AlN, interstitial Co (Coᵢ), charge -1 by GGA-PBEsol (remark: from a small supercell, whose images affect the defect strongly) => shortest Co–N distance around Co (×3) 1.94 angstrom, k_stretch(Co–N) for the 3 nearest N atoms 8.6 eV/Å², shortest Co–Al distance around Co (×3) 2.14 angstrom, k_stretch(Co–Al) for the 3 nearest Al atoms 10.2 eV/Å², cobalt–aluminum separation for the 4th to 6th closest neighbouring aluminum atoms 2.37 angstrom, radial spring constant between cobalt and the 4th to 6th closest aluminum atoms 3.8 eV/Å²
gaseous SiCl2(OSiH3), name: dichloro(siloxo)silicon by G0W0@ωB97X-D3(BJ)//ωB97X-D3(BJ) (remark: not checked against measurements) => binding energy of occupied level 13, counted from the highest, with levels of like energy grouped 17.3 eV, binding energy of occupied level 14, counted from the highest, with levels of like energy grouped 19.8 eV, binding energy of occupied level 15, counted from the highest, with levels of like energy grouped 25.4 eV, binding energy of occupied level 16, counted from the highest, with levels of like energy grouped 26.0 eV, binding energy of occupied level 17, counted from the highest, with levels of like energy grouped 31.6 eV
Ga-doped polar orthorhombic Hf₀.₅Zr₀.₅O₂ (Pca2₁) with Ga on 12.5% of cation sites and charge-compensating vacancies on 3.12% of O sites, (001) film at -2% biaxial strain, one quasi-random Hf14Zr14Ga4O62 cell, uniform polarization reversal with oxygen crossing the cation planes, through Pbcm by LDA (remark: the same calculation in r2SCAN+rVV10 missed its lab check; includes an atom's hop to another site; real films switch at far lower fields) => intrinsic coercive field for forward switching, from the steepest slope of the energy path 13.8 MV/cm, intrinsic E_c from the steepest slope of the path (backward) 11.6 MV/cm
hafnon (HfSiO₄), La–La complex (La_Hf–La_Hf), charge 0, spin 1, about C1 symmetry, nucleus: La with 8 O at 2.27 to 2.52 Å, part of the defect, 6.05 Å from the atom with the most spin by r²SCAN on HSE06 geometries (remark: the defect's images may have set the spin's place; the isotropic part lacks core polarization) => isotropic hyperfine constant a_iso of ¹³⁹La -0.28 MHz, b(¹³⁹La) (A∥ = a_iso + 2b) 26.1 MHz
substitutional Si on an In site near the amorphous HfO₂/amorphous In₃GaZn₂O₈ interface, 0.4 Å into the amorphous In3GaZn2O8 from interface 2, at a site bonded to 6 O, Fermi level at the VBM of amorphous In3GaZn2O8, against Si and tetragonal In by r²SCAN (remark: one site in one model; includes a wider rearrangement of the stack; not converged with the cell's size; not checked against measurements) => ΔE_f, charge state +1 -4.09 eV
rhombohedral perovskite LaAlO₃, vanadium substitutional on Al by HSE (remark: this method missed its lab check on levels) => ZPL position for electron capture by a center of charge +1 2.75 eV, reorganisation energy λ for electron capture by a centre of charge +1 1.02 eV, average phonon energy for electron capture in charge state +1 88 meV, HR factor S, lower limit (e⁻ capture, charge state +1) 11.6, classical activation energy for non-radiative electron capture by a centre of charge +1 0.74 eV, PL peak position for radiative electron capture by the +1 charge state 1.73 eV
surface reaction CH₃C(N)NCH₂O(ads) + O(ads) → CH₃C(N)NCHO(ads) + OH(ads) on Cu(111) by rev-vdW-DF2 => r(C···H) of the scissile bond in the transition structure 1.29 angstrom, d_TS(H-O), forming bond 1.42 angstrom, ν_imag of the transition state (magnitude, slab frozen) 1346 1/cm, net Bader charge of the adsorbate at the transition state -2.01 e, zero-point energy correction to the forward activation energy -0.16 eV
C (Fd-3m), Mg on C's site next to Sn on C's site, charge +2, spin 1, about C3v symmetry, nucleus: C with 3 C at 1.50 to 1.51 Å and 1 Sn at 2.01 Å, with the most spin, mean of 3 alike by DD-PBE0 on HSE06 geometries (remark: probably depends on the cell's size) => ¹³C Fermi contact term a 16.5 MHz, anisotropic ¹³C HFC A_aniso (A∥ = A_iso + 2A_aniso) 12.9 MHz, integrated spin magnetization in the atom's Voronoi volume 0.214 electrons
4H-SiC(0001̄) surface terminated by one H on every topmost C atom, etch step (*Si)3CH + Br(g) → (*Si)3C• + HBr(g) (Br• taking H), 0.98 nm² cell by HSE06-D3(BJ)//r²SCAN+rVV10 with a ωB97M-V cluster correction (remark: not checked against measurements; on the hexagonally stacked one of this polytype's two terraces; without the halogen atom's spin-orbit coupling) => energy of reaction between the separated reactants and the separated products 0.66 eV
initially clean Al(111) with 1.2 F atoms added per nm², recoil ejection of AlF from the surface, kick along the outward normal to the group AlF as a whole, which has 6 Al-Al bonds to the surface and whose Al lies 1.69 Å below the highest atom, 0.83 nm² cell at 0 K by r²SCAN => mean Al-Al anchoring bond length, pre-kick 2.87 angstrom, d_Al–F (intragroup, before kick) 1.69 angstrom, sum of Bader charges over the group's atoms prior to recoil 0.12 e, net Bader charge of the kicked aluminum atom prior to recoil 1.01 e, mean partial charge from Bader analysis on the aluminum attached to it before momentum transfer -0.02 e
zinc-blende AlAs (F-43m), Be on Al's site next to Si on Al's site, charge 0, atom: Si with 4 As at 2.38 to 2.41 Å, part of the defect by PBEsol ΔSCF on r²SCAN geometries (remark: such values missed their lab check; one k-point can split like atoms by about 0.3 eV; the frozen core may make Si's shifts 10 to 20% too large) => Si 2p core-level binding energy shift relative to substitutional Si on the Al site in charge state +1 -0.34 eV
monoclinic HfO2 (P21/c), Lu on Hf's site next to Sn on Hf's site, in its lowest form at each charge by HSE (remark: not checked against measurements) => (+1/0) donor level above the valence band 0.30 eV, pressure coefficient of ε(+1/0) − E_V -6 meV/GPa, d(E_C − E_T)/dp, +1/0 level 6 meV/GPa
the gas-phase dissociative electron attachment e⁻ + Ni(CO)(PMe3) → Ni(PMe3)⁻ (as loosely held pieces) + CO by CCSD(T)//ωB97X-D3(BJ) (remark: not checked against measurements; some of this molecule's thresholds have a large triples correction) => thermochemical threshold at 0 K 2.56 eV
amorphous phase of In-Ga-Zn-O with 3:1:1 cation stoichiometry, Zn atom (bonded to 3 O; to 4 O without the defect; 2.48 Å from the defect) at an O vacancy holding two H (charge +2; as one H on metal and a hydroxyl; the missing O was bonded to 3 In and 1 Zn; nearest metals In at 2.1 Å, In at 2.2 Å, Zn at 2.7 Å, In at 2.7 Å and Zn at 2.9 Å) by HSE06 on r²SCAN geometries (remark: such values missed their lab check; a learned potential made the glass) => electric quadrupole interaction constant C_Q(⁶⁷Zn) 46.3 MHz
amorphous phase of In-Ga-Zn-O with 4:1:1 cation stoichiometry, O atom (bonded to 3 In and 1 Ga at 1.88 to 2.63 Å), defect-free, quenched sample 5 by LAK on r²SCAN geometries (remark: such values missed their lab check; a learned potential made the glass) => nuclear quadrupole coupling constant C_Q of ¹⁷O 4.11 MHz
antipolar orthorhombic (Pbca) Hf0.75Zr0.25O2 with Ga on 6.25% of the cation sites and compensating vacancies on 1.56% of the O sites, stress-free, one quasi-random Hf23Zr7Ga2O63 cell by r²SCAN+rVV10 => average Bader charge per Ga atom 2.00 e, average Bader charge per Hf atom 2.73 e, average Bader charge per Zr atom 2.68 e, average Bader charge per O atom -1.36 e
β-ZrF₄(100) with one extra ZrF₄ unit, reaction Zr* + 4 F* + 2 CF3COOH(g) → ZrF2(CF3COO)2(g) + 2 HF(g) at the added Zr atom (originally bonded to 6 F), 1.54 nm² cell by r²SCAN+rVV10 (remark: this method missed its lab check on which materials etch) => net reaction energy per atom removed 2.47 eV
amorphous ternary oxide containing indium and gallium in a mole ratio of 1 to 2, Ga atom (bonded to 4 O; 3.14 Å from the defect) at an O vacancy (charge 0; the missing O was bonded to 1 In and 2 Ga; nearest metals In at 1.7 Å, Ga at 1.8 Å, Ga at 2.8 Å, Ga at 3.1 Å and In at 3.3 Å) by r²SCAN (remark: not checked against measurements; a learned potential made the glass; includes a lasting rearrangement of the glass; with the core hole its sign may differ) => initial-state Ga 1s core-level shift (CLS) from the mean Ga binding energy in the defect-free film -0.40 eV, change in the atom's initial-state Ga 1s binding energy on introducing the defect -0.28 eV
shorted thin-film capacitor of wurtzite-structured Al₀.₆₇Sc₀.₃₃N(0001) with Ti-terminated TiN(111) as top and bottom electrodes, 8 cation planes thick, ordered alloy with zigzag chains of the rarer cation, rock-salt TiN strained to fit the film, abrupt single-domain model, with Hf in place of all the outermost cations at its top interface, at the top electrode by RPBE on r²SCAN+rVV10 geometries (remark: the same calculation in r2SCAN+rVV10 missed its lab check; the electrode is strained by up to 5.6%; includes any change in the interface's bonding) => Δφ_Bn on switching P from pointing toward the electrode to pointing away from it -0.13 eV
C6H6 adsorbed on Si/Ti-terminated Ti5Si3(0001) by RPBE//rev-vdW-DF2 (remark: the same calculation in rev-vdW-DF2 missed its lab check on binding energies; the program warned about an electronic state) => ΔG_ads (harmonic approximation, 200 °C, 10 Pa) 0.84 eV, ΔG_ads (harmonic approximation, 300 °C, 10 Pa) 1.10 eV, ΔG_ads (harmonic approximation, 400 °C, 10 Pa) 1.35 eV
(101̄0)-oriented β-Si₃N₄ with 4.5 NH₂ and 4.5 NH surface species per nm², band of the antisymmetric Si-N stretch of NH bonded to two Si (one mode per cell) at the reacting site after the step N-H* + SiMe3(NMe2) → N-SiMe3* + HNMe2, 1.3 nm² cell by GGA-PBEsol (remark: not checked against measurements; the product may have lower forms; rough, from few k-points) => in-plane infrared intensity I_x + I_y per cell 21 km/mol
wet-etch step in which HF in water breaks the Al-As bond of the AlAs cluster model Al(OH)₂(H₂O)-AsH₂, 3 further explicit waters, etchant at 1 mol/L, a path on which the metal first binds the new group by PBE0-D3(BJ)/SMD//B3LYP-D4 (remark: this method missed its lab check; includes the metal's uptake of water; the metal may hold too few waters) => ΔG_PC relative to isolated reactants (T = 25 °C) -108.5 kJ/mol
the gas-phase ligand exchange HfF4 + Al(N(CH3)2)3 → Hf(N(CH3)2)F3 + Al(N(CH3)2)2F by ωB97M-V//ωB97X-D3(BJ) (remark: not checked against measurements) => Δ_rH(298 K) 0.6 kJ/mol, ΔG_rxn (100 °C, 1 bar) -14.8 kJ/mol, ΔG_rxn (200 °C, 1 bar) -18.4 kJ/mol, ΔG_rxn (300 °C, 1 bar) -22.0 kJ/mol, ΔG_rxn (400 °C, 1 bar) -25.4 kJ/mol
reaction Ir(EtCp)(cod)* → Ir(cyclo[C(CHCH3)CHCHCHCH])(cod)* + H* on Ir(111) precovered with 5.6 CO per nm², 1.61 nm² cell, cod: 1,5-cyclooctadiene by rev-vdW-DF2 (remark: this method missed its lab check on clean surfaces' barriers; the barrier may be too high, as the path starts above the reactants' lowest state; any barrier to entering the layer is left out; only an estimate, as no saddle converged) => energy of the activated complex relative to the reactant in the gas phase -0.36 eV